Within harmonic transition-state theory on rev-vdW-DF2, the surface reaction SiI3CH3* → CH3* + SiI3* on the Si termination of TiSi(210) indexed with b < c < a (remark: this method missed its lab check on barriers; only an estimate, as no saddle converged; further bonds break past the saddle) is found to have a log10 γ at 300 °C, γ = reaction probability per gas-surface collision of 0.0. Within harmonic transition-state theory on optB88-vdW//rev-vdW-DF2, AlFI2(a) → AlFI(a) + I(a) on RhAl(110)-Al/Rh (remark: the same calculation in rev-vdW-DF2 missed its lab check on barriers) is found to have a log10 γ at 300 °C, γ = reaction probability per gas-surface collision of 0.0. Si2H6(ads) → SiH3SiH2(ads) + H(ads) on Rh(111) at a Cl precoverage of 6.0 nm⁻² (cell cross-section 1.01 nm^2) was studied in harmonic transition-state theory on rev-vdW-DF2 (remark: this method missed its lab check on clean surfaces' barriers; the saddle has no imaginary mode on a rigid slab; the saddle is mainly another motion than the bond's breaking), where its log₁₀ of the reaction probability per gas-surface collision at 300 °C, without blocking by the layer equals -1.0. Within harmonic transition-state theory on RPBE//rev-vdW-DF2, the elementary step Al(CH3)3* → Al(CH3)2* + CH3* on Ru(0001) at an Al precoverage of 13.8 nm⁻² (cell cross-section 1.02 nm^2) (remark: the surface itself rearranges; may be too fast, as any rise to the separated fragments isn't counted) is found to have a log10 γ at 300 °C, γ = reaction probability per gas-surface collision of -7.1. Within harmonic transition-state theory on rev-vdW-DF2, MoO2Cl2* dissociation to MoOCl2* + O* on O/Mo(321) with an initial coverage of 10.8 O atoms/nm² (cell cross-section 1.11 nm^2) (remark: this method missed its lab check on clean surfaces' barriers; the barrier may be far too high, as the path may not begin at the reactant's lowest pose; the saddle has no imaginary mode on a rigid slab; the layer rearranges into a higher form than its reference, and a lower one may exist; an earlier saddle may be higher; may be too fast, as any rise to the separated fragments isn't counted) is found to have a log₁₀ of the reaction probability per gas-surface collision at 300 °C, without blocking by the layer of 0.0. the reaction Ru(acac)2(CO)2* → Ru(acac)2(CO)* + CO* on Al-terminated RuAl(100) precovered with 1.9 acac per nm² (1.61 nm² cell, acac: acetylacetonate) was studied in harmonic transition-state theory on optB88-vdW//rev-vdW-DF2 (remark: the same calculation in rev-vdW-DF2 missed its lab check on clean surfaces' barriers; the barrier may be too high, as the path starts above the reactants' lowest state; the saddle has no imaginary mode on a rigid slab; any barrier to entering the layer is left out; may be too fast, as any rise to the separated fragments isn't counted), where its log₁₀ of the reaction probability per gas-surface collision at 300 °C, without blocking by the layer equals 0.0. the elementary step Al(C2H5)2I* → Al(C2H5)2* + I* on the Al-terminated (110) surface of γ-TiAl was studied in harmonic transition-state theory on optB88-vdW//rev-vdW-DF2 (remark: the same calculation in rev-vdW-DF2 missed its lab check on barriers; no saddle was found on the path; a reactant or product has no intact minimum; further bonds break past the saddle), where its log10 γ at 300 °C, γ = reaction probability per gas-surface collision equals 0.0. CH3OH(ads) → CH2OH(ads) + H(ads) on Ir(111) at a F precoverage of 3.9 nm⁻² (cell cross-section 1.03 nm^2) was studied in harmonic transition-state theory on optB88-vdW//rev-vdW-DF2 (remark: the same calculation in rev-vdW-DF2 missed its lab check on clean surfaces' barriers; any barrier to entering the layer is left out), where its log₁₀ of the reaction probability per gas-surface collision at 300 °C, without blocking by the layer equals 0.0. Within harmonic transition-state theory on rev-vdW-DF2, the reaction Al(hfac)I2* → AlI2* + hfac* on Al-terminated θ-CuAl2(001) (hfac: hexafluoroacetylacetonate) (remark: this method missed its lab check on barriers) is found to have a log10 γ at 300 °C, γ = reaction probability per gas-surface collision of 0.0. the splitting of surface-bound H2O into surface-bound OH and H on the Al/Ni-terminated (110) face of NiAl already carrying 10.7 adsorbed oxygen atoms per square nanometer (cell cross-section 0.94 nm^2) was studied in harmonic transition-state theory on rev-vdW-DF2 (remark: this method missed its lab check on clean surfaces' barriers; the barrier may be too high, as the path starts above the reactants' lowest state; the surface itself rearranges; any barrier to entering the layer is left out), where its log₁₀ of the reaction probability per gas-surface collision at 300 °C, without blocking by the layer equals -1.4. the reaction SiH2I2* → SiHI2* + H* on Si-terminated tetragonal MoSi2(112) precovered with 16.9 Si per nm² (1.24 nm² cell) was studied in harmonic transition-state theory on RPBE//rev-vdW-DF2 (remark: the layer has a lower arrangement that the search missed; the surface itself rearranges; counts from the reactant's rearranged layer; a lower path, on which other bonds change too, may exist), where its log10 γ at 300 °C, γ = reaction probability per gas-surface collision equals -10.1. the reaction Si2Cl6* → 2 SiCl3* on Si-terminated NbSi2(10-12) precovered with 3.9 CH3O per nm² (cell cross-section 1.53 nm^2) was studied in harmonic transition-state theory on r2SCAN+rVV10//rev-vdW-DF2 (remark: the same calculation in rev-vdW-DF2 missed its lab check on clean surfaces' barriers; the surface itself rearranges; the layer rearranges into a higher form than its reference, and a lower one may exist; only an estimate, as no saddle converged; may be too fast, as any rise to the separated fragments isn't counted), where its log₁₀ of the reaction probability per gas-surface collision at 300 °C, without blocking by the layer equals -6.8. the reaction Al(Me-amd)I2* → AlI2* + Me-amd* on Al/Co-terminated CoAl(110) (Me-amd: N,N'-dimethylacetamidinate) was studied in harmonic transition-state theory on rev-vdW-DF2 (remark: this method missed its lab check on barriers; close to its periodic image, so may depend on the cell's size; only an estimate, as no saddle converged; further bonds break past the saddle), where its log10 γ at 300 °C, γ = reaction probability per gas-surface collision equals -0.3. the decomposition of SiH4* into SiH3* and H* over Si-terminated C54 TiSi2(111) with CH3CH(CH3)O preadsorbed at 4.4 × 10¹⁴ cm⁻² (cell cross-section 1.36 nm^2) was studied in harmonic transition-state theory on rev-vdW-DF2 (remark: this method missed its lab check on clean surfaces' barriers; the layer has a lower arrangement that the search missed; the surface itself rearranges; counts from the reactant's rearranged layer; the top may be too high, as its layer is in a higher form than the reactant's; the search may have missed a lower arrangement of the layer), where its log₁₀ of the reaction probability per gas-surface collision at 300 °C, without blocking by the layer equals -7.9. HCN(a) → CN(a) + H(a) on HfN(100)-Hf/N was studied in harmonic transition-state theory on optB88-vdW//rev-vdW-DF2 (remark: the same calculation in rev-vdW-DF2 missed its lab check on barriers), where its log10 γ at 300 °C, γ = reaction probability per gas-surface collision equals 0.0. Within harmonic transition-state theory on r2SCAN+rVV10//rev-vdW-DF2, the reaction AlH2(acac)* → AlH(acac)* + H* on Al/Ir-terminated IrAl(110) (acac: acetylacetonate) (remark: the same calculation in rev-vdW-DF2 missed its lab check on barriers) is found to have a log10 γ at 300 °C, γ = reaction probability per gas-surface collision of 0.0. Within harmonic transition-state theory on RPBE//rev-vdW-DF2, SiFI3* dissociation to SiI3* + F* on Si-terminated PtSi(011) (cell axes ordered b < a < c) (remark: the path may rise further; only an estimate, as no saddle converged; further bonds break past the saddle) is found to have a log10 γ at 300 °C, γ = reaction probability per gas-surface collision of -10.4.